The Nb<sub>Cr</sub> defect in chromyl fluoride (#14) (1 in 8) was studied in MS1, where its net spin moment of the cell equals 1.001 μB and its largest spin moment on one atom equals 0.507 μB.

Within r2SCAN+rVV10, Zn substituting for W in 2H-WTe2 (P63/mmc) (1 in 8) (remark: doubtful) is found to have a net spin moment of the cell of 2 μB.